First-principles data

* orthorhombic NbO10Ta2V in Amm2, neutral native vanadium interstitial, 28-atom supercell, referenced to the pure elements: DFT (PBEsol) E_form -0.41 eV
* Hf2ZrNb2S10 in P3m1, V substituting for Nb (site 1 of 2), 1 in 6: r2SCAN+D3(BJ) mean density of states in a window of roughly ±0.4 eV centred on E_F 0.228 states/eV per atom, spin polarization near E_F 7.93 %, total spin moment m_s of the cell 1.131 Bohr magnetons, max. atomic spin moment m_s 2.030 Bohr magnetons
* orthorhombic HfNiSi3(010) surface in Cmmm, 10.1 Å thick: optPBE-vdW (remark: doubtful: it includes the strain energy of another functional's geometry) E_surf 1.68 J m-2
* Ti3Ru in Immm, (010) surface, 6.7 Å film: HSEsol mean density of states in a window of roughly ±0.2 eV centred on E_F 0.839 states/eV per atom
* trigonal Al5La3Ni in P31m: BEEF-vdW mean density of states in a window of roughly ±0.4 eV centred on E_F 0.696 states/eV per atom
* trigonal CoCu2Ni in P3m1: DFT (PBEsol) bulk elastic modulus 194 GPa
* triclinic Mo2NbTa8Ti in P-1: r2SCAN meta-GGA density 14.06 g/cm³, ⟨d_NN⟩ 2.764 Å, a-axis lattice constant 5.424 Å, b 5.432 Å, c-axis lattice parameter 7.319 Å, average distance from Nb to its 8 nearest neighbors 2.842 Å
* perovskite GaO3Y(001) surface in Pnma, 10.5 Å thick: DFT (PBEsol) electron affinity χ 3.38 eV
* tetragonal MgNi2Si2 in I4/mmm, In_Si, 1 in every 10 substituted: DFT (PBEsol) substitutional energy 1.61 eV
* triclinic Al5Co2Ir2Pt in P-1: MS-B86bl mean density of states in a window of roughly ±0.4 eV centred on E_F 0.355 states/eV per atom
* Ta3Mo8 in C2/m: EAM (force field) G_H 105.9 GPa, VRH Young's modulus 277.6 GPa, VRH Poisson's ratio 0.311, longitudinal acoustic velocity (polycrystalline average) 5.617 km s⁻¹, transverse elastic wave velocity in the polycrystal 2.943 km s⁻¹, Debye temperature from elastic constants 387.5 K
* Ni2PtF8 in C2/m, (001) surface, 4.2 Å film: DFT (PBEsol) (remark: not the ground state) VBM depth below vacuum 6.62 eV
* monoclinic SSe5Sn2Zr in Cm, neutral V_Sn (next to 6 Se), calculated in a cell of 27 atoms: r2SCAN+D3(BJ) (remark: doubtful: the cell, or its vacuum, may be too small for this result) mean outward relaxation of the nearest neighbours around the defect -0.255 Å, greatest distance moved by any host atom 0.778 Å
* tetragonal Ga4PdPt3Y2 in P-4m2: DFT-LDA mean density of states in a window of roughly ±0.4 eV centred on E_F 0.561 states/eV per atom
* Sn2Ge3Se4Te in Cm: DFT (PBEsol) formation energy per atom -0.28 eV per atom
* tetragonal Br4Cl2Cs2KMo in I4/mmm: DD-r2SCANH max. atomic spin moment m_s 2.590 Bohr magnetons